Computed values

With r2SCAN meta-GGA, we obtain for the zinc manganese telluride Zn₂MnTe₃ (P3m1, no. 156) a Curie–Weiss temperature of -392 K.
With r2SCAN meta-GGA, we obtain for intermetallic TaCoAu (Cmcm, no. 63) (remark: With all its spins parallel, the crystal lies 28 meV per spin above this order in r2SCAN, which is far more than in the model. So its spins don't follow the model, and none of these values can be relied on) a Curie–Weiss temperature of 273 K.
Calculations on the actinium osmium oxide Ac₂OsO₆ (P2₁/c, no. 14) with r2SCAN meta-GGA yield a Curie–Weiss temperature of -17 K.
Calculations on FrMnAtO₆ (P312, no. 149) with r2SCAN+U yield a Curie–Weiss temperature of -32 K.
With r2SCAN+U, we obtain for the iron gallium oxide Fe₂GaO₄ (C2/c, no. 15) a Curie–Weiss temperature of 71 K.
With r2SCAN+U, we obtain for CuSbBO₅ (C2/c, no. 15) a Curie–Weiss temperature of -8.6 K.
With r2SCAN+U, we obtain for the copper zinc palladium oxide CuZnPdO₄ (Imma, no. 74) a Curie–Weiss temperature of 4.6 K.
With r2SCAN+U, we obtain for the rubidium potassium nickel fluoride Rb₂KNiF₆ (I4/mmm, no. 139) a Curie–Weiss temperature of 0.52 K.
With r2SCAN+U, we obtain for the aluminum tantalum vanadium oxide AlTaVO₆ (P4₂nm, no. 102) a Curie–Weiss temperature of -5.8 K.
With r2SCAN+U, we obtain for CrAsO4 (I41md) a Curie–Weiss temperature of -68 K.
With r2SCAN+rVV10, we obtain for C₂₆H₂₄Cl₂CoN₄O₈ (P1̄, no. 2) a Curie–Weiss temperature of -0.087 K.
Calculations on the silver palladium indium fluoride AgPdInF₆ (P4₂nm, no. 102) with r2SCAN meta-GGA yield a Curie–Weiss temperature of -10 K.